First-principles data

interstitial H near the interface of amorphous Al2O3 on β-Ga2O3(-201), depth of 5.3 Å in amorphous Al₂O₃ from interface 1, 1 O neighbor(s) in charge state +1, 2 Al neighbor(s) in charge state -1 / HISS (remark: one site in one model; shallow levels aren't counted) / stable charge with the Fermi level at the VBM of β-Ga2O3: 1 e / stable charge with the Fermi level at the CBM of β-Ga2O3: -1 e